First-principles data

ωB97X-D3(BJ) run on gaseous AlOF2⁻, singlet, anion of: difluorooxoaluminium finished: ZPE correction = 0.207 eV
ωB97X-D3(BJ) run on gaseous CaI2⁻, doublet, anion of: calcium diiodide finished: ZPE correction = 0.029 eV